First-principles data

Compound  Symmetry  Case  Method  Remark  Result
AlMe2Cl adsorbed on hydroxylated bixbyite In2O3(111), with 3.4 bridging OH per nm²  -  molecular adsorption, coverage 0.56 nm⁻²  RPBE-D3//r2SCAN+rVV10  not checked against measurements; counts from the monomer, though the vapour can be largely dimers; at best metastable, as a reacted form is lower in r2SCAN+rVV10  adsorption energy (negative if bound) -2.12 eV
wurtzite ZnO  P63mc  F on O's site next to Sn on Zn's site, charge +1, atom: O with 3 Zn at 1.99 to 2.03 Å and 1 Sn at 2.09 Å, 2.1 Å from the defect  r2SCAN ΔSCF  such values missed their lab check  core-level O 1s binding-energy shift (relative to the perfect crystal) 0.60 eV; initial-state part of the O 1s shift (relative to the perfect crystal) 0.81 eV; final-state (screening) part of the O 1s shift (relative to the perfect crystal) -0.21 eV
clean Cu(111)  -  etch step SF6(g) → F (on 2 Cu) + F (on 3 Cu) + SF4 (on 1 Cu), where the SF4 is held only through its F, with no bond from its S to the surface (SF6 breaking its S-F bond), cell area 0.88 nm²  r2SCAN+rVV10  not checked against measurements  adsorption energy before reaction (negative if bound) -0.27 eV; reaction energy (from the separated reactants to the product) -2.10 eV
Zr5Ir3  P63/mcm  r2SCAN structure  hybrid DFT (HSE06)  -  mean Fermi velocity 3.18 ×10⁵ m/s
interstitial H in amorphous In-Ga-Zn oxide (In:Ga:Zn = 1:3:6)  -  mean over O sites bonded to 1 In + 2 Zn  DFT (r2SCAN)  a learned potential made the glass; not checked against measurements  energy relative to the average O site (charge +1) -0.38 eV
pair of neutral Cl and Ni atoms in vacuum  -  classical trajectories on the repulsive branch of the lowest potential curve found, at the stated c.m. energy  scalar-relativistic PBE0  not checked against measurements  momentum-transfer cross section (at 100 eV) 2.91 Å²; momentum-transfer cross section (at 300 eV) 1.77 Å²; momentum-transfer cross section (at 1000 eV) 0.946 Å²; momentum-transfer cross section (at 3000 eV) 0.449 Å²
an isolated pair of neutral As and Pt atoms  -  lowest electronic state found, relative to the separate atoms  scalar-relativistic LDA  not checked against measurements; lacks spin-orbit coupling, which matters here  interaction energy (1.8 Å apart) -2.497 eV; interaction energy (2 Å apart) -4.884 eV
Al adatom on bare InP(110)  -  adsorbed without reacting with the surface  r2SCAN+rVV10  this method missed its lab check; may include a change of the surface itself  binding energy against the free atom (positive if bound) 2.58 eV
the reaction AlH2I* → AlH2* + I* on Al/Ni-terminated NiAl(110)  -  -  RPBE//rev-vdW-DF2  this method puts whole depositions too far uphill  reaction energy (each species adsorbed separately) 0.12 eV
H-free amorphous silicon oxycarbide with 9 at.% C (Si42C10O64 model)  -  one HF molecule, single-cell bottleneck in a ring containing 7 silicon and 7 oxygen atoms, center-to-nearest-atom distance 2.3 Å in the pristine glass, closest approach 1.57 Å between H and O  transition-state theory on r2SCAN+rVV10  not checked against measurements; the glass is a bond-switching model; for the intact gas, which may also react with the glass; uncertain by an order of magnitude or more; a real film may be far more permeable  log10 of the permeability in mol/(m s Pa) (that cell's, dilute gas, 200 °C) -15.1; log10 of the permeability in mol/(m s Pa) (that cell's, dilute gas, 400 °C) -15.1; log10 of the permeability in mol/(m s Pa) (that cell's, dilute gas, 900 °C) -15.0
a-Al2O3 (7.2 OH/nm²)  -  B atom (bonded to 3 Cl, and to O of the surface) of intact adsorbed BCl3, adsorption density 0.90 nm⁻²  PBEsol ΔSCF on r2SCAN+rVV10 geometries  its lab check passed, but had no case like this; one small patch, and a learned potential made the glass; the surface is metastable, as it has a lower form; a bond of the surface opens  core-level B 1s binding energy (from the vacuum level of the adsorbate-free surface, calibrated to one measured line) 198.06 eV
interstitial O2 in amorphous Ga-Zn-O (Ga:Zn = 1:2)  -  cavity-adjacent position occupied in the 0 charge state by spin-triplet O2, both O atoms uncoordinated by metal  DD-PBE0  a learned potential made the glass; not checked against measurements, and a related check on crystals missed; one site in one model; includes a lasting rearrangement of the glass  effective correlation energy U -0.13 eV
HNMe2 adsorbed on Si(100)-(2×1), with one H on each dimer atom  -  molecular adsorption, coverage 0.85 nm⁻²  r2SCAN+rVV10  -  deformation energy of the surface 0.01 eV; deformation energy of the adsorbate 0.00 eV; interaction energy of the deformed adsorbate and surface -0.32 eV; nonlocal dispersion term of the adsorption energy -0.17 eV
bare W(110)  -  full inhibitor layer of chlorotrimethylsilane (bound by SiMe3Cl → SiC3H9* + Cl*), 1.48 nm² cell, 2.0 molecules per nm²  r2SCAN+rVV10  its electronic state is in doubt  mean length of the Si-W bonds to the surface 2.71 Å; mean length of the C-W bonds to the surface 2.65 Å; mean Bader charge of a molecule's largest adsorbed fragment -0.35 e; change in the cell's dipole moment from the uninhibited surface (positive if its positive end points outward) 1.20 e Å
Si–N bond cleavage in the silicon nitride cluster model Si(OH)3-N(SiH3)2 by HF with H3PO4 in aqueous solution  -  microsolvated by 3 additional H2O, c(preassociated etchant) = 1 mol/L, associative path  LC-ωPBE-D3(BJ)/SMD//B3LYP-D4  this method missed its lab check; ωB97M-V's Si-N barriers are far below those from measured etch rates  Gibbs energy barrier at 25 °C (largest rise from the reactants or any minimum reached first) 59.3 kJ/mol; log10 of the Eyring rate per bond in s⁻¹ (25 °C, 1 mol/L of preassociated etchant) 2.4
splitting of chemisorbed MoO2I2 into adsorbed MoOI2 and an oxygen adatom on Si-terminated MoSi2(112) with the tetragonal structure  -  -  harmonic transition-state theory on RPBE//rev-vdW-DF2  the surface itself rearranges  log10 of the forward rate constant in s⁻¹ (200 °C) 10.2; log10 of the forward rate constant in s⁻¹ (300 °C) 10.7; log10 of the forward rate constant in s⁻¹ (400 °C) 10.9; log10 of the backward rate constant in s⁻¹ (300 °C, per site at unit coverages) 4.4; log10 of the reaction probability per collision from the gas (300 °C) 0.0
bare anatase TiO2(101)  -  ordered monolayer of the thiol C11H22S (R-SH → RS* + H*, R = undec-10-enyl, H* on a surface anion), 3.45 molecules per nm², 2 per cell  rev-vdW-DF2  this kind of calculation missed its lab check; such tilts were far too large; protons moved, so the layer isn't quite the equation's product  mean tilt of the tails from the surface normal 52 degrees
native oxide of molybdenum, modeled as amorphous MoO3 with 4.1 OH per nm²  -  reaction Ru(tmm)(CO)3 → Ru(tmm)(CO)2* + CO (Ru(tmm)(CO)3 = tricarbonyl(trimethylenemethane)ruthenium) at a full inhibitor layer of acetic acid (bound by AcOH + OH* → C2H3O2* + H2O; 4.1 per nm²), supercell area of 1.46 nm²  rev-vdW-DF2//r2SCAN+rVV10  not checked against measurements; a structure isn't fully relaxed; one patch of a glass that a learned potential made; the reference layer relaxed to a lower form  reaction energy (from the separated reactants to the adsorbed products) 0.61 eV; reaction energy (from the separated reactants to the separated products) 0.76 eV
CH2CH2I(a) → C2H4(a) + I(a) on the Rh(111) facet  -  -  harmonic transition-state theory on r2SCAN+rVV10//rev-vdW-DF2  the same calculation in rev-vdW-DF2 missed its lab check on barriers; no saddle, as the path falls straight to the products; the slab's lower magnetic state isn't used; a reactant or product has no intact minimum  log10 of the backward rate constant in s⁻¹ (300 °C, per site at unit coverages) -2.0
Si substituting for an inner N atom in freestanding single-layer WSi2N4  -  -  hybrid DFT (HSE06)  the same atoms are lower as another defect; such values missed their lab check  transition level above valence band (0/-1) 0.59 eV; transition level below conduction band (0/-1) 2.05 eV; transition level relative to the vacuum level (0/-1) -4.89 eV
InMe3 adsorbed on hydroxylated monoclinic HfO2(-111), with 2.3 terminal OH and 2.3 bridging OH per nm²  -  molecular adsorption, coverage 0.76 nm⁻²  RPBE-D3//r2SCAN+rVV10  not checked against measurements  adsorption energy (negative if bound) -0.81 eV
HF adsorbate on the silicon-terminated (112) face of tetragonal-phase WSi2  -  -  detailed balance with unit sticking on optB88-vdW//rev-vdW-DF2  the same calculation in rev-vdW-DF2 missed its lab check on binding energies  log10 of the desorption rate constant in s⁻¹ (200 °C) 11.3; log10 of the desorption rate constant in s⁻¹ (300 °C) 11.7; log10 of the desorption rate constant in s⁻¹ (400 °C) 11.9
O adatom on clean Cu2O(111)  -  0.81/nm² coverage  RPBE-D3//r2SCAN+rVV10  not checked against measurements; the gap nearly closes, so it's sensitive to the cell and method; the surface is metastable, as it has a lower form; a bond of the surface opens  adsorption energy (negative if bound) -3.80 eV; adsorption energy (against half a free O2 molecule) -0.90 eV
TiN(111), with a full layer of O in the places of the next N, and H on one O in three  -  reaction OH* + AcOH → OAc* + H2O (AcOH = acetic acid), 0.93 nm² cell  RPBE//r2SCAN+rVV10  not checked against measurements  reaction energy (from the separated reactants to the adsorbed products) 0.25 eV; reaction energy (from the separated reactants to the separated products) 0.60 eV; desorption energy of the gaseous product 0.35 eV